First-principles data

Calculations on the β polymorph of Ga₂O₃ (C2/m) with 6.3×10²⁰ bismuth atoms per cm³ in place of 1.67% of its gallium atoms (periodically repeated neutral dopants, site with 6 O neighbors, r2SCAN lattice constants of the pristine host, no SOC) with TASK on r²SCAN geometries (remark: not checked against measurements) yield a valence-band shift ΔEv relative to the undoped crystal, aligned at the host cores of -0.003 eV, an unfolded spectral weight of the valence band maximum of 96 %, a percentage contribution of bismuth to the valence band maximum (VBM) of 0.1 %, a ΔEC on doping (host-core aligned) of 0.139 eV, a conduction-band-edge spectral weight after doping of 90 % and a Bi character of the CBM of 1.2 %.